- (100) surface of HfF4, ligand transfer F* + Al(CH3)3 → CH3* + AlF(CH3)2, which hands CH3 to a top Hf atom (originally bonded to 6 F), 1.52 nm² cell: r2SCAN+rVV10 zero-point correction to the activation barrier (from the adsorbed state) -0.03 eV, zero-point correction to the transition-state energy (relative to the separated reactants) 0.08 eV, zero-point correction to the adsorption energy before reaction 0.11 eV, zero-point correction to the reaction energy (from the separated reactants to the separated products) -0.01 eV
- MeOH adsorbed on bare β-Ga2O3(010), coverage 0.73 per nm², intact: r2SCAN+rVV10 (remark: the surface is metastable, as it has a lower form) adsorption energy (negative if bound) -1.91 eV
- reaction Al(C2H5)* → Al* + C2H5* on Al/Sc-terminated Al3Sc(111) precovered with 13.8 Al per nm², 1.16 nm² cell: rev-vdW-DF2 (remark: the saddle has no imaginary mode on a rigid slab) Al-C distance in the transition state (breaking bond) 2.25 Å, net Bader charge on the adsorbate in the transition state -0.39 e, zero-point correction to the forward barrier -0.05 eV
- zinc- and vanadium-codoped wurtzite AlN, with 25% and 12.5% of cation sites occupied, respectively, stress-free, one quasi-random Al30Zn12V6N48 cell: r2SCAN+rVV10 volume per cation site 21.66 Å³, c/a ratio 1.603, mean internal parameter u 0.3803